Calculated properties

Calculations on the NiRhF$_{6}$(0001) surface (No. 148) (terminated by Ni over 3 F) with r2SCAN yield a work function of 8.40 eV.
Calculations on the ZrRhGa(10$\bar{1}$0) surface (No. 189) (terminated by a half-occupied layer of Ga over Rh) with r2SCAN yield a work function of 4.26 eV.
With r2SCAN, we obtain for the SrAu$_{3}$Ga$_{4}$(100) surface (No. 123) (terminated by SrAuGa$_{2}$ over Au$_{2}$Ga$_{2}$) a work function of 3.61 eV.
With r2SCAN, we obtain for the Ca$_{2}$Ni$_{7}$(10$\bar{1}$1) surface (No. 166) (terminated by Ni over Ca, Ni and Ca) a work function of 3.18 eV.
Calculations on the Cr$_{2}$AlB$_{2}$ MAB phase(010) surface (terminated by Cr over B) with r2SCAN yield a work function of 4.04 eV.
With r2SCAN, we obtain for the (110) surface of Ti3TaN (Pm-3m) (ending in TiTaN over 2 Ti) a work function of 3.08 eV.
Calculations on the Sc$_{2}$Mn$_{2}$GeSiC(20$\bar{1}$) surface (No. 8) (terminated by Si over Mn) with r2SCAN yield a work function of 4.65 eV.
With r2SCAN, we obtain for the (110) surface of Pd3Ga7 (Im-3m) (ending in Pd over Ga) a work function of 4.35 eV.
With r2SCAN, we obtain for the Zr$_{3}$ZnO(130) surface (No. 63) (terminated by Zn over Zr) a work function of 3.71 eV.
Calculations on the (0001) surface of MnNb4S8 (P63/mmc) (ending in 4 S over 4 Nb) with r2SCAN yield a work function of 6.13 eV.
With r2SCAN, we obtain for the gamma′-TaCo$_{3}$(110) surface (terminated by 2 Co over TaCo) a work function of 4.73 eV.
With r2SCAN+rVV10, we obtain for the K$_{6}$Na$_{3}$AlSb$_{4}$(0001) surface (No. 194) (terminated by a half-occupied layer of Sb over 3 K) a work function of 2.39 eV.
With r2SCAN, we obtain for the Zr$_{5}$CoSb$_{3}$(10$\bar{1}$1) surface (No. 193) (terminated by Sb over Zr) a work function of 3.84 eV.
Calculations on the La$_{2}$PdAu$_{3}$Ge$_{4}$(112) surface (No. 99) (terminated by PdGe over La$_{2}$Au$_{2}$Ge$_{2}$) with r2SCAN yield a work function of 4.10 eV.
With r2SCAN, we obtain for the Y$_{4}$C$_{5}$(010) surface (No. 55) (terminated by a half-occupied layer of Y over C and Y) a work function of 3.22 eV.
Calculations on the DyCuPb(10$\bar{1}$2) surface (No. 186) (terminated by a half-occupied layer of Cu over Pb) with r2SCAN yield a work function of 3.56 eV.
Calculations on the (110) facet of intermetallic TmNi4Au (No. 216) (terminated by 2 Ni over TmNi2Au) with r2SCAN yield a work function of 4.12 eV.
With r2SCAN, we obtain for the Rh$_{2}$AuSn$_{4}$(01$\bar{1}$2) surface (No. 166) (terminated by Rh over Sn) a work function of 4.29 eV.
With r2SCAN, we obtain for the RhSn$_{2}$(110) surface (No. 140) (terminated by Sn over 2 Rh) a work function of 4.48 eV.
With r2SCAN, we obtain for the LuCu$_{2}$O$_{4}$(110) surface (No. 88) (terminated by O over Lu) a work function of 5.40 eV.
Calculations on the Sr$_{3}$Pt$_{2}$O$_{6}$(001) surface (No. 15) (terminated by O over SrPt) with r2SCAN yield a work function of 3.72 eV.
With r2SCAN, we obtain for the CeNiAl$_{4}$(010) surface (No. 63) (terminated by 0.5 Al (out of 2 Al) over Al) a work function of 3.59 eV.
Calculations on the Y$_{3}$Si$_{5}$(130) surface (No. 43) (terminated by Si over Y$_{6}$Si$_{8}$) with r2SCAN yield a work function of 3.87 eV.
With r2SCAN, we obtain for the L12 Zr$_{3}$Al(100) surface (terminated by ZrAl over 2 Zr) a work function of 3.42 eV.
Calculations on the Y$_{4}$PtS$_{2}$(011) surface (No. 63) (terminated by Y (out of YS) over S (out of YS) and Y) with r2SCAN yield a work function of 2.73 eV.
With r2SCAN, we obtain for the PuIn$_{3}$(110) surface (No. 221) (terminated by PuIn over 2 In) a work function of 3.25 eV.
Calculations on the Ta$_{3}$Cr$_{3}$C(110) surface (No. 227) (terminated by a half-occupied layer of Cr over 2 Ta) with r2SCAN yield a work function of 4.02 eV.
With r2SCAN, we obtain for the L12 NbIr$_{3}$(111) surface (terminated by NbIr$_{3}$ over NbIr$_{3}$) a work function of 5.26 eV.
Calculations on the Pt$_{5}$GaP(100) surface (No. 123) (terminated by Pt$_{2}$Ga over Pt$_{3}$P) with r2SCAN yield a work function of 4.65 eV.
Calculations on the Y$_{3}$Pt$_{2}$Si$_{2}$(001) surface (No. 63) (terminated by YPt over Y) with r2SCAN yield a work function of 3.59 eV.
With r2SCAN, we obtain for the (100) surface of fluorite-type PtGa2 (Fm-3m) (ending in 2 Ga over Pt) a work function of 3.82 eV.
With r2SCAN, we obtain for the La$_{2}$Mg$_{4}$RhIr(001) surface (No. 38) (terminated by La over 2 Mg) a work function of 2.67 eV.